Simulation summary

NiNbSbO6 (space group #113) was studied in r2SCAN+U, where its G equals 84 GPa and its Young's modulus equals 219 GPa. W4O7 (space group #227) was studied in r2SCAN+U, where its G equals 137 GPa and its Young's modulus equals 351 GPa. Zr6TaSbO17 (space group #46) was studied in r2SCAN meta-GGA, where its G equals 105 GPa and its Young's modulus equals 272 GPa. La2NiCu3Si4 (space group P-4m2) was studied in r2SCAN meta-GGA, where its G equals 72 GPa and its Young's modulus equals 180 GPa. Within r2SCAN+rVV10, Sn2GeI6 (space group #148) is found to have a G of 8 GPa and a Young's modulus of 21 GPa. Within r2SCAN+rVV10, K3SbSeS3 (space group #161) is found to have a G of 6 GPa and a Young's modulus of 17 GPa. Within r2SCAN meta-GGA, Ni5Al6O14 (space group #65) is found to have a G of 110 GPa and a Young's modulus of 281 GPa. CaIn5Pb2 (space group #123) was studied in DFT (PBEsol), where its G equals 12 GPa and its Young's modulus equals 33 GPa. Within r2SCAN meta-GGA, Na2AgAl3Se6 (space group #15) is found to have a G of 15 GPa and a Young's modulus of 39 GPa. tetragonal lead tin fluoride was studied in r2SCAN+rVV10, where its G equals 13 GPa and its Young's modulus equals 36 GPa. NiMn4O5 (space group #87) was studied in r2SCAN+U, where its G equals 73 GPa and its Young's modulus equals 192 GPa. Li2NiGe3O8 (space group #212) was studied in r2SCAN+U, where its G equals 87 GPa and its Young's modulus equals 218 GPa.